Computed values

At the DFT-r2SCAN level, a (001) slab of potassium lithium gallium selenide K2Li3GaSe4 (#72) (remark: may be polar) shows a surface energy per unit area of 0.91 J/m^2.
At the DFT-r2SCAN level, a (112) slab of Ti2Ni4Pd5Al intermetallic (#123) (spin polarization neglected) shows a surface energy per unit area of 2.12 J/m^2.
According to DFT-r2SCAN, the (100) surface of TaHg2Ga (P4/mmm) has a surface energy per unit area of 0.68 J/m^2.
At the DFT-r2SCAN level, the (001) surface of SrLaAlTaO5N (Imm2) (remark: may be polar) shows a surface energy per unit area of 1.72 J/m^2.
At the DFT-r2SCAN level, a (112) slab of TiWAl2 intermetallic (#139) shows a surface energy per unit area of 1.81 J/m^2.
At the r2SCAN+rVV10 level, CdF6O6Rb4W2(0001) surface (#166) shows a surface energy per unit area of 0.18 J/m^2.
According to DFT-r2SCAN, Hf2LuN3O(001) surface (#63) (remark: may be polar) has a surface energy per unit area of 1.81 J/m^2.
According to DFT-r2SCAN, a (31-1) slab of scandium zirconium nitride Sc2Zr2N3 (#12) has a surface energy per unit area of 1.43 J/m^2.
According to r2SCAN+rVV10, a (110) slab of aluminum arsenide AlAs has a surface energy per unit area of 0.99 J/m^2.
At the DFT-r2SCAN level, Be8Ge15N32OsZn8(100) surface (#81) (remark: may be polar) shows a surface energy per unit area of 2.15 J/m^2.
At the DFT-r2SCAN level, Heusler Cu2InTi(110) surface shows a surface energy per unit area of 1.54 J/m^2.
At the DFT-PBEsol level, half-Heusler CoSnTa(110) surface (#216) (spin polarization neglected) shows a surface energy per unit area of 2.50 J/m^2.